{"formula": "amorphous In-Ga-Zn oxide (In:Ga:Zn = 4:1:1)", "case": "In atom (neighbours O at 2.10, 2.11, 2.13, 2.16 and 2.19 Å; nearest metal Zn at 3.06 Å; 2.42 Å from the defect) at an O vacancy (charge +2; the missing O was bonded to 3 In and 1 Zn; nearest metals In at 2.4 Å, In at 2.6 Å, Zn at 2.6 Å, In at 2.7 Å and In at 3.3 Å)", "xc": "LAK on r2SCAN geometries", "remark": "such values missed their lab check, which had only other elements; a learned potential made the glass; the sign means little, as η is near 1", "¹¹⁵In quadrupolar coupling constant C_Q [MHz]": 223, "EFG asymmetry parameter η": 0.91}
{"formula": "gaseous AlBr3(NCMe)", "case": "name: (acetonitrile)tribromoaluminium", "xc": "ωB97X-D3(BJ)", "Al–Br distance (center to ligand) [Å]": 2.261, "internuclear separation R(Al–N) [Å]": 1.976, "Br–Al–Br valence angle [°]": 116, "minimum bond angle θ(Br–Al–N) [°]": 101, "widest Br–Al–N angle [°]": 102}
{"formula": "CCO* → CO* + C* on Co(0001)", "xc": "harmonic transition-state theory on r2SCAN+rVV10//rev-vdW-DF2", "remark": "the same calculation in rev-vdW-DF2 missed its lab check on barriers", "log10 of the forward rate constant in s⁻¹ at 200 °C": 1.9, "log10 of the forward rate constant in s⁻¹ at 300 °C": 3.8, "log10 of the forward rate constant in s⁻¹ at 400 °C": 5.1, "300 °C reverse rate constant per site at unit coverages, log10(k/s⁻¹)": 7.0}
{"formula": "non-crystalline In2O3", "case": "In atom (bonded to 5 O; 2.76 Å from the defect) at an O vacancy holding two H (charge +2; as one H on metal and a hydroxyl; the missing O was bonded to 4 In; nearest metals In at 2.0 Å, In at 2.3 Å, In at 2.4 Å, In at 3.0 Å and In at 3.7 Å)", "xc": "LAK on r2SCAN geometries", "remark": "such values missed their lab check, which had only other elements; a learned potential made the glass", "¹¹⁵In quadrupolar coupling constant C_Q [MHz]": -313}
{"formula": "amorphous InGaZnO4 (cooled at 3 K/ps)", "case": "O atom (bonded to 3 In; 3.84 Å from the defect) at an O vacancy holding two H (charge 0; as two H on metals; the missing O was bonded to 1 In, 1 Ga and 2 Zn; nearest metals Ga at 1.9 Å, Zn at 2.2 Å, In at 2.4 Å, Zn at 2.5 Å and Ga at 3.5 Å)", "xc": "DFT (r2SCAN)", "remark": "such values missed their lab check; a learned potential made the glass", "¹⁷O quadrupole coupling constant (C_Q) [MHz]": 3.57, "EFG asymmetry parameter η": 0.73}
{"formula": "niobium trialuminide (Al3Nb)", "sg": "I4/mmm", "case": "0.2 at.% excess Nb, D022 structure", "xc": "PBEsol + transition-state theory with r2SCAN vibrations", "remark": "the same calculation in r2SCAN missed its lab check on diffusion in compounds; leaves out a mechanism that could be faster; a lower path may exist", "activation energy for net-transport (non-tracer) diffusion of whole formula units along the c axis at 300 °C [eV]": 2.77, "log10 D_c of whole formula units (D_c in cm²/s, net transport along c, not tracer) at 100 °C": -40.6, "log10 D_c of whole formula units (D_c in cm²/s, net transport along c, not tracer) at 300 °C": -27.5, "log10 D_c of whole formula units (D_c in cm²/s, net transport along c, not tracer) at 400 °C": -23.9}
{"formula": "ordered Hf0.5Zr0.5O2", "sg": "Cmmm", "case": "Fe substitutional on Hf", "xc": "hybrid DFT (HSE06)", "r_min(Fe–O), charge state q = -1 [Å]": 2.06, "Fe off-site displacement, q = -1 [Å]": 0.00, "r_min(Fe–O), charge state q = -2 [Å]": 2.11, "Fe off-site displacement, q = -2 [Å]": 0.00}
{"formula": "antiperovskite La3AlC", "case": "r2SCAN structure", "xc": "HSE06 + Boltzmann transport with a constant relaxation time", "remark": "the same calculation in r2SCAN missed its lab check on Hall coefficients for a constant mean free path", "ordinary R_H (295 K, B → 0) [×10⁻¹⁰ m³/C]": 10.9}
{"formula": "amorphous multicomponent oxide with In, Ga and Zn cations in a mole ratio of 2:1:2", "case": "O atom (neighbours Ga at 1.83 Å (which has 4 O), Ga at 1.86 Å (5 O), Zn at 2.11 Å (5 O); 3.39 Å from the defect) at an O vacancy (charge 0; the missing O was bonded to 2 In and 2 Zn; nearest metals In at 2.0 Å, In at 2.2 Å, Zn at 2.6 Å, Zn at 3.1 Å and In at 3.7 Å), 1 eV broadening, energy scale calibrated to ZnO's measured peak", "xc": "r2SCAN with half a core hole", "remark": "such values missed their lab check; a learned potential made the glass; it may ionize in a larger cell", "O K-edge absorption onset at a cross section of 0.25 Mb [eV]": 532.74, "O K-edge XAS intensity-weighted average energy (IWAE, 528–548 eV) [eV]": 538.91, "O K-edge XAS peak position (1st of 2 peaks) [eV]": 534.8, "O K-edge photoabsorption peak location (no. 2 of 2) [eV]": 538.8}
{"formula": "Ru(acac) adsorbed on Ru/Si-terminated CsCl-type RuSi(110)", "case": "acac: acetylacetonate", "xc": "rev-vdW-DF2", "net Bader charge of the adsorbate [e]": -0.43, "Δφ on adsorption at 0.97 nm² per adsorbate [eV]": -1.32, "highest adsorbate normal-mode frequency (harmonic approximation) [cm⁻¹]": 3112}
{"formula": "diamond cubic silicon", "case": "interstitial Cd atom, charge +1, spin 1/2, about Td symmetry, nucleus: Si with 4 Si at 2.34 to 2.35 Å, 4.88 Å from the atom with the most spin, mean of 4 alike", "xc": "hybrid DFT (HSE06)", "remark": "this charge is never the stable one; probably depends on the cell's size; the isotropic part lacks core polarization", "²⁹Si a_iso [MHz]": -67.9, "²⁹Si dipolar hyperfine coupling T (A∥ = a_iso + 2T) [MHz]": -4.41}
{"formula": "gaseous BCl(acac)", "case": "name: (acetylacetonato)chloroboron", "xc": "ωB97M-V//ωB97X-D3(BJ)", "remark": "not checked against measurements", "adiabatic electron affinity (AEA) [eV]": 0.30}
{"formula": "SiCl4 on the bare Ge(111) (2×2) adatom–rest-atom surface", "case": "coverage 0.60 per nm², reacted: split into SiCl3 (on Ge) and Cl (on Ge), 1 Si-Cl bond opened", "xc": "RPBE-D3//r2SCAN+rVV10", "remark": "the same calculation in r2SCAN+rVV10 missed its lab check; other products may be lower", "ΔE_ads, reactive, from the gas phase (exothermic < 0) [eV]": -1.31}
{"formula": "Mo self-diffusion along the Σ13 (510)[001] symmetric tilt grain boundary in bcc Mo", "xc": "DFT (r2SCAN)", "remark": "this method missed its lab check", "total activation energy for diffusion along [001] [eV]": 1.92}
{"formula": "amorphous In-Ga-Zn oxide (In:Ga:Zn = 2:1:1)", "case": "O atom (neighbours Ga at 1.89 Å (which has 4 O), In at 2.14 Å (5 O), In at 2.15 Å (5 O); 2.33 Å from the defect) at an O vacancy holding one H (charge -1; as H on metal; the missing O was bonded to 1 In, 1 Ga and 1 Zn; nearest metals In at 2.2 Å, In at 2.6 Å, Ga at 3.3 Å, Zn at 3.6 Å and Ga at 3.8 Å)", "xc": "DFT (r2SCAN)", "remark": "such values missed their lab check; a learned potential made the glass; it may ionize in a larger cell; metals trap two of the electrons, and in HSE06 such forms are almost never as stable as charge +1; includes a lasting rearrangement of the glass", "¹⁷O quadrupole coupling constant (C_Q) [MHz]": 5.97, "EFG asymmetry parameter η": 0.45}
{"formula": "aqueous [Ga(NH2OH)2(H2O)4]³⁺", "case": "octahedral, singlet, ligand bound by 2 O on N, protonated at amine N ×2; ligand, in any protonation state: hydroxylamine", "xc": "B3LYP-D4/C-PCM with no outer waters", "largest harmonic wavenumber [cm⁻¹]": 3793}
{"formula": "clean Cu(111)", "case": "Cl atom (in Cl5Si2; bonded to Si, and to Cu of the surface) of reacted Si2Cl6 (split into Cl5Si2 (on Cu) and Cl (on Cu)), coverage 1.14 per nm²", "xc": "r2SCAN ΔSCF on r2SCAN+rVV10 geometries", "remark": "not checked against measurements; other products may be lower", "Cl 2p3/2 BE shift (after adding the work function of the surface without adsorbates, reference: Cl attached to Si in Si2Cl6 vapor) [eV]": -1.92, "initial-state component of the Cl 2p3/2 binding energy shift with respect to Cl bound to Si in gaseous Si2Cl6, vacuum-referenced by adding the adsorbate-free surface's work function [eV]": 0.35, "final-state effect on the Cl 2p3/2 core-electron binding energy shift from Cl bonded to Si in gaseous Si2Cl6, with energy scales aligned by adding the adsorbate-free surface's work function [eV]": -2.27}
{"formula": "Cu2Al3", "sg": "P-3m1", "case": "jump of one matrix aluminum atom into an adjacent vacant aluminum site, 2.8 Å jump with fractional vector 0.33, 0.67, 0.3, from the 2d Al site to an equivalent one", "xc": "RPBE + a wind-force scattering model", "remark": "the same calculation in r2SCAN missed its lab check", "electron-wind parameter K = ρZ_wind for I ∥ jump vector, counted negative when the wind drives the atom along the electron flow [μΩ·cm]": -74}
{"formula": "electron-impact cracking of RhHCl2 gas to RhCl2⁺ + H + 2e⁻", "xc": "B2GP-PLYP-D3(BJ)//ωB97X-D3(BJ)", "remark": "not checked against measurements; a ground state's spin is unsure", "thermodynamic threshold (T = 0 K) [eV]": 12.23}
{"formula": "monoclinic hafnia", "case": "S substitutional on O, charge -1, spin 1/2, on the O site with 3 Hf at a mean 2.08 Å, about C1 symmetry, nucleus: Hf with 7 O at 2.05 to 2.24 Å, 3.31 Å from the atom with the most spin", "xc": "r2SCAN on HSE06 geometries", "remark": "hardly checked against measurements for such a metal; the orbital term is left out, and may be large; the isotropic part lacks core polarization", "A_iso(¹⁷⁷Hf) [MHz]": 4.67, "axial part (A∥ − A_iso)/2 of the ¹⁷⁷Hf hyperfine tensor [MHz]": -0.56}
{"formula": "reactant complex of the gas-phase oxidative addition RhCp + H2O → RhHCp(OH)", "case": "triplet", "xc": "PW6B95-D3(BJ)//ωB97X-D3(BJ)", "remark": "not checked against measurements", "H − H(separated reactants) at 298 K [kJ mol⁻¹]": -51.4}
{"formula": "methylated a-SiO2 (SiOCH model) with 2.8 Si-CH3 and 1.4 OH per nm²", "case": "RuO4 adsorbed on a full inhibitor layer of butyl(dimethylamino)dimethylsilane (bound by SiMe2(nBu)(NMe2) + H* → SiC6H15* + C2H7N; 0.7 per nm²), 1.45 nm² cell", "xc": "transition-state theory on HSE06-D3(BJ)//r2SCAN+rVV10", "remark": "not checked against measurements; one patch of a glass that a learned potential made; the slab may have a lower form; with estimated vibrations", "k_B T² d ln k_des/dT for molecular desorption at 250 °C [eV]": 0.40, "log10 k_des (k_des in s⁻¹) for desorption of the intact molecule at 150 °C": 10.6, "log10 k_des (k_des in s⁻¹) for desorption of the intact molecule at 250 °C": 11.5, "log10 k_des (k_des in s⁻¹) for desorption of the intact molecule at 350 °C": 12.1}
{"formula": "isolated neutral Ne–Si atom pair", "case": "lowest electronic state found, classical scattering by the repulsive part of the potential, Ne striking Si at rest, by laboratory energy", "xc": "scalar-relativistic r2SCAN", "remark": "not checked against measurements", "nuclear stopping cross section at 172 eV [eV Å²]": 184, "nuclear stopping cross section at 516 eV [eV Å²]": 319, "nuclear stopping cross section at 1719 eV [eV Å²]": 434, "nuclear stopping cross section at 5156 eV [eV Å²]": 518}
{"formula": "bare TiN(100) + 1.4 Cl/nm²", "case": "recoil ejection of Cl from the surface, kick along the outward normal to the Cl atom, which has 1 Cl-Ti bond to the surface and is outermost, 0.71 nm² cell at 0 K", "xc": "r2SCAN molecular dynamics", "remark": "not checked against measurements; the fragment may still share charge with the slab where its flight was stopped", "outward E_kin of Cl after escape (estimate for 4.477 eV recoil) [eV]": 0.14}
{"formula": "gaseous AsH2⁻", "case": "singlet, anion of: arsenic dihydride", "xc": "ωB97X-D3(BJ)", "ZPVE [eV]": 0.325}
{"formula": "SnO2 (tetragonal, P42/mnm) with 3.12% Nb occupancy of the Sn site (8.6×10²⁰ cm⁻³)", "case": "periodic array of neutral dopants, at the undoped r2SCAN lattice, no spin-orbit coupling", "xc": "DFT (r2SCAN)", "remark": "not checked against measurements; its carriers are neither clearly free nor bound", "net magnetic moment per dopant [μB]": 0.54, "spin magnetic moment at the Nb site [μB]": 0.41, "magnetic moment on the neighbours of Nb [μB]": -0.04}
{"formula": "an isolated pair of neutral Fe and Xe atoms", "case": "lowest electronic state found, the interaction energy over the bare nuclei's repulsion", "xc": "scalar-relativistic r2SCAN", "remark": "not checked against measurements", "Coulomb screening function at an internuclear distance of 2.2 Å": 0.000144, "Coulomb screening function at an internuclear distance of 2.4 Å": 7.01e-05, "Coulomb screening function at an internuclear distance of 2.6 Å": 3.49e-05, "Coulomb screening function at an internuclear distance of 2.8 Å": 1.73e-05, "Coulomb screening function at an internuclear distance of 3 Å": 7.81e-06, "Coulomb screening function at an internuclear distance of 3.25 Å": 1.65e-06}
{"formula": "the reaction N2* → 2 N* on Rh(111) precovered with 7.0 Cl per nm²", "case": "1.01 nm² cell", "xc": "r2SCAN+rVV10//rev-vdW-DF2", "remark": "the same calculation in rev-vdW-DF2 missed its lab check on clean surfaces' barriers; the layer rearranges into a higher form than its reference, and a lower one may exist; the slab's lower magnetic state isn't used", "activation energy (E_a) relative to the adsorbed reactant state [eV]": 3.33, "reverse activation barrier from the separately adsorbed products [eV]": 2.33, "transition-state energy relative to the gas-phase reactant [eV]": 3.21}
{"formula": "amorphous In-Ga mixed oxide with a molar In-to-Ga ratio of 1:5", "case": "H atom (neighbours Ga at 1.68 Å (which has 4 O), Ga at 1.71 Å (3 O); nearest O at 2.50 and 2.69 Å) at an O vacancy holding one H (charge -1; as H on metal; the missing O was bonded to 3 Ga; nearest metals Ga at 1.8 Å, Ga at 1.9 Å, Ga at 2.2 Å, Ga at 3.3 Å and Ga at 3.9 Å)", "xc": "LAK on r2SCAN geometries", "remark": "such values missed their lab check, which had only other elements; a learned potential made the glass; metals trap two of the electrons, and in HSE06 such forms are almost never as stable as charge +1", "²H C_Q [MHz]": 0.078, "EFG asymmetry parameter η": 0.37}
{"formula": "cubic yttria", "sg": "Ia-3", "case": "native O interstitial, charge -1, spin 1/2, about C1 symmetry, nucleus: Y with 7 O at 2.29 to 2.40 Å, 2.36 Å from the atom with the most spin", "xc": "hybrid DFT (HSE06)", "remark": "this charge is never the stable one; the isotropic part lacks core polarization", "⁸⁹Y isotropic hyperfine coupling constant [MHz]": 3.05, "⁸⁹Y dipolar hyperfine coupling constant T (A∥ = A_iso + 2T) [MHz]": -0.41}
{"formula": "amorphous multicomponent oxide with In, Ga and Zn cations in a mole ratio of 1:2:1", "case": "O atom (bonded to 2 Ga; 3.40 Å from the defect) at interstitial H (charge -1; as a hydroxyl; nearest metals Ga at 2.3 Å, Zn at 2.3 Å, In at 2.6 Å, Ga at 2.8 Å and Ga at 3.0 Å)", "xc": "DFT (r2SCAN)", "remark": "not checked against measurements; a learned potential made the glass; it may ionize in a larger cell; metals trap two of the electrons, and in HSE06 such forms are almost never as stable as charge +1; without the cell's charged background, about 0.2 eV higher per unit of positive charge; with the core hole its sign may differ", "initial-state contribution to the O 1s binding energy shift from the average over O atoms in the defect-free film [eV]": -0.59, "initial-state O 1s core-level binding energy shift relative to the same atom in the defect-free structure [eV]": -0.05}
{"formula": "beta-Ga2O3", "sg": "C2/m", "case": "Li on Ga's site next to N on O's site, in its lowest form at each charge", "xc": "hybrid DFT (HSE06)", "remark": "not checked against measurements", "relaxation volume in charge state +3 with the Fermi level at the valence band maximum [Å³]": 8.7, "relaxation volume ΔV_rel of the +3 charge state, Fermi energy at the conduction band edge [Å³]": 31.0, "change in formation energy per unit tensile biaxial strain in the (001) plane for charge state +3 with the Fermi level at the valence band maximum [meV/%]": -179, "∂E_form/∂ε for [100] uniaxial loading with free lateral relaxation, tensile strain positive, charge +3, Fermi energy at the VBM [meV/%]": -55}